We ran r2SCAN+rVV10 on Y<sub>2</sub>PbTe<sub>4</sub> in C2/m and found that its density is 6.00 g/cm3, its E<sub>hull</sub> (compound itself excluded from the hull) is 24 meV atom⁻¹ and its atomization energy per atom is 4.43 eV/atom.
We ran r2SCAN+rVV10 on PrCoB in P4/nmm and found that its density is 6.78 g/cm3, its E<sub>hull</sub> (compound itself excluded from the hull) is 7 meV atom⁻¹ and its DOS at the Fermi level is 0.57 per eV per atom.
When ScSbTe3 in R3m is calculated with r2SCAN+rVV10, the density is 5.84 g/cm3, the E<sub>hull</sub> (compound itself excluded from the hull) is 13 meV atom⁻¹ and the atomization energy per atom is 3.65 eV/atom.
We ran DFT-r2SCAN on Sn<sub>8</sub>CoZn<sub>7</sub>Cu<sub>16</sub>S<sub>32</sub> in I-4 and found that its density is 4.61 g/cm3, its E<sub>hull</sub> (compound itself excluded from the hull) is 1 meV atom⁻¹, its atomization energy per atom is 3.65 eV/atom and its DOS at the Fermi level is 0.00 per eV per atom.
We ran DFT-r2SCAN on Zr<sub>2</sub>Ge in I4/mcm and found that its density is 7.05 g/cm3, its E<sub>hull</sub> (compound itself excluded from the hull) is -25 meV atom⁻¹, its atomization energy per atom is 5.89 eV/atom and its DOS at the Fermi level is 0.46 per eV per atom.
When Cu<sub>3</sub>Ta<sub>4</sub> in P6/mmm is calculated with DFT-r2SCAN, the density is 14.33 g/cm3, the E<sub>hull</sub> (compound itself excluded from the hull) is 25 meV atom⁻¹, the atomization energy per atom is 6.20 eV/atom and the DOS at the Fermi level is 0.68 per eV per atom.
We ran DFT-r2SCAN on Ti<sub>2</sub>Ba<sub>3</sub>O<sub>7</sub> in Fmm2 and found that its density is 5.95 g/cm3, its E<sub>hull</sub> (compound itself excluded from the hull) is 6 meV atom⁻¹ and its atomization energy per atom is 6.27 eV/atom.
When In<sub>2</sub>CdGeN<sub>4</sub> in I-42m is calculated with r2SCAN+rVV10, the density is 6.88 g/cm3, the E<sub>hull</sub> (compound itself excluded from the hull) is 12 meV atom⁻¹ and the atomization energy per atom is 3.88 eV/atom.
When orthorhombic CsCaI3 in Pnma (no spin) is calculated with r2SCAN+rVV10, the density is 4.28 g/cm3 and the atomization energy per atom is 3.33 eV/atom. Experiment gives CsCaI3 (Pnma) a density of 4.1 g/cm³ (single crystal).
We ran DFT-r2SCAN on LiNbN2 in R-3m and found that its density is 5.10 g/cm3, its E<sub>hull</sub> (compound itself excluded from the hull) is 42 meV atom⁻¹ and its atomization energy per atom is 5.50 eV/atom.
When Ag<sub>2</sub>O<sub>3</sub> (silver(III) oxide) in Fdd2 is calculated with DFT-r2SCAN, the density is 7.00 g/cm3, the E<sub>hull</sub> (compound itself excluded from the hull) is 86 meV atom⁻¹ and the atomization energy per atom is 2.90 eV/atom. In experiments on it, the density is 7.084 g/cm³.
We ran DFT-r2SCAN on beta-silicon nitride and found that its density is 3.20 g/cm3, its E<sub>hull</sub> (compound itself excluded from the hull) is -500 meV atom⁻¹ and its atomization energy per atom is 6.02 eV/atom. In the lab, Si3N4 (P63/m) shows a density of 3.2 g/cm³ (β, whisker). In the lab, Si3N4 (α, P31c) shows a cohesive energy of 3993.2 kJ/mol, or 5.9124 eV per atom.
When GaHfGe in Cmcm is calculated with r2SCAN+rVV10, the density is 10.17 g/cm3, the E<sub>hull</sub> (compound itself excluded from the hull) is 21 meV atom⁻¹, the atomization energy per atom is 5.11 eV/atom and the DOS at the Fermi level is 0.35 per eV per atom.
When Rh<sub>3</sub>Mg<sub>2</sub>Si in Cmmm is calculated with DFT-r2SCAN, the density is 7.74 g/cm3, the E<sub>hull</sub> (compound itself excluded from the hull) is -32 meV atom⁻¹, the atomization energy per atom is 4.84 eV/atom and the DOS at the Fermi level is 0.21 per eV per atom.
When TaPt4 in I4/m is calculated with DFT-r2SCAN, the density is 20.51 g/cm3, the E<sub>hull</sub> (compound itself excluded from the hull) is 58 meV atom⁻¹, the atomization energy per atom is 6.70 eV/atom and the DOS at the Fermi level is 0.98 per eV per atom.
We ran r2SCAN0 on Y16Al15TiO48 in P-1 and found that its density is 5.43 g/cm3 and its E<sub>hull</sub> (compound itself excluded from the hull) is 5 meV atom⁻¹.
When Mo2Al in P-3m1 is calculated with DFT-r2SCAN, the density is 7.91 g/cm3, the E<sub>hull</sub> (compound itself excluded from the hull) is 91 meV atom⁻¹, the atomization energy per atom is 5.13 eV/atom and the DOS at the Fermi level is 0.47 per eV per atom.
When Co<sub>2</sub>FeMn in P4/mmm is calculated with DFT-r2SCAN, the density is 8.22 g/cm3, the E<sub>hull</sub> (compound itself excluded from the hull) is 19 meV atom⁻¹ and the DOS at the Fermi level is 0.47 per eV per atom.
When In<sub>7</sub>Pt<sub>4</sub>La<sub>3</sub> in C2/m is calculated with DFT-r2SCAN, the density is 10.24 g/cm3, the E<sub>hull</sub> (compound itself excluded from the hull) is 10 meV atom⁻¹, the atomization energy per atom is 4.55 eV/atom and the DOS at the Fermi level is 0.49 per eV per atom.
When Zr2O in P312 is calculated with DFT-r2SCAN, the density is 6.85 g/cm3, the E<sub>hull</sub> (compound itself excluded from the hull) is 28 meV atom⁻¹, the atomization energy per atom is 6.68 eV/atom and the DOS at the Fermi level is 0.39 per eV per atom.
We ran DFT-r2SCAN on Al<sub>7</sub>Fe<sub>5</sub>Y in Imm2 and found that its density is 4.90 g/cm3, its E<sub>hull</sub> (compound itself excluded from the hull) is -4 meV atom⁻¹, its atomization energy per atom is 4.40 eV/atom and its DOS at the Fermi level is 0.39 per eV per atom.
We ran DFT-r2SCAN on TbPtSn in P-62m and found that its density is 12.06 g/cm3, its E<sub>hull</sub> (compound itself excluded from the hull) is -146 meV atom⁻¹ and its DOS at the Fermi level is 0.29 per eV per atom.
We ran r2SCAN+rVV10 on La<sub>4</sub>SI<sub>5</sub> in C2/m and found that its density is 5.63 g/cm3, its E<sub>hull</sub> (compound itself excluded from the hull) is -6 meV atom⁻¹, its atomization energy per atom is 4.50 eV/atom and its DOS at the Fermi level is 0.29 per eV per atom.
We ran r2SCANh on W<sub>7</sub>Sr<sub>24</sub>PO<sub>48</sub> in P-1 and found that its density is 6.22 g/cm3.